Simulation summary

Formula, Symmetry, System, Functional, Remark, Result
monoclinic Hf2Mo3Ge4 (010) surface, "P21/c, monoclinic", 10.2-Å-thick slab, r2SCAN, -, density of states within about 0.2 eV of the Fermi level 0.505 states/eV per atom
VCrPd14, P4/mmm, "neutral V-on-Pd antisite (site 3 of 5), 32-atom cell", PBEsol, doubtful, density of states within about 0.4 eV of the Fermi level 1.111 states/eV per atom; spin polarisation near the Fermi level 4.86 %; net spin moment of the cell 3.447 μB; largest spin moment on one atom 2.692 μB
tetragonal Hf3Mn2Pd (110) surface, "P4/mmm, tetragonal", 9.0-Å-thick slab, r2SCAN, -, mean distance to the nearest neighbour 2.711 Å; distance between the film's outermost nuclei 7.677 Å; shortest distance between two atoms 2.670 Å
rhombohedral ordered Cd0.25Hg0.75Te, "R3m, rhombohedral", "point defect V_{Te}^{0} (site 3 of 4), calculated in a cell of 32 atoms", HSE06, -, computed widest gap near the Fermi level 0.645 eV; computed gap between filled and empty levels 0.645 eV
triclinic Tl3TiOF5, "P1, triclinic", "point defect Nb_{Ti}, on 1 of 4 sublattice sites", PBEsol, doubtful: two programs disagree under PBEsol, largest spin moment on one atom 0.350 μB
Sr2AgZn, P4/mmm, "(110) surface, 5.4 Å film", LDA, -, work function 1.76 eV
Pd4GaAl3, R3, "neutral Pd-on-Ga antisite, 32-atom cell, from the pure elements", HSE06, doubtful: it includes the strain energy of another functional's geometry, defect formation energy 1.34 eV
Ti2CuAl4, R3m, "(11-20) surface, 7.0 Å film", PBEsol, -, computed band gap 0.00 eV
Sn4S3Se3Te2, Pm, "As substituting for S (site 3 of 3), 1 in 6", TM, doubtful: it includes the strain energy of another functional's geometry, substitution energy 1.03 eV
tetragonal W2IrCo, "P4/mmm, tetragonal", -, SOGGA11, -, density of states within about 0.4 eV of the Fermi level 0.610 states/eV per atom
triclinic MoWOsTe4, "P-1, triclinic", -, HSE06, -, mean electron mass 0.74 m_e
monoclinic ordered WTe0.75S1.25, "Cm, monoclinic", -, r²SCAN+rVV10, -, energy of formation -0.62 eV/atom